DFT results

Ti [P6₃/mmc], Znᵢ diffusion by r2SCAN meta-GGA (remark: this method missed its lab check) -> energy of the highest saddle above the substitutional guest 2.74 eV
Hf [P63/mmc], Ir migration by the interstitial mechanism by r2SCAN meta-GGA (remark: this method missed its lab check; a lower path may be missing) -> energy of the highest saddle above the substitutional guest 1.88 eV
Nb [Im-3m], Be migration by the interstitial mechanism by optB86b-vdW on r2SCAN geometries (remark: the same calculation in r2SCAN missed its lab check) -> energy of the highest saddle above the substitutional guest 1.77 eV
Ta [Im-3m], Rhᵢ diffusion by RPBE on r2SCAN geometries (remark: the same calculation in r2SCAN missed its lab check) -> energy of the highest saddle above the substitutional guest 4.02 eV
W [Pm-3n], Siᵢ diffusion by optB86b-vdW on r2SCAN geometries (remark: the same calculation in r2SCAN missed its lab check) -> energy of the highest saddle above the substitutional guest 5.09 eV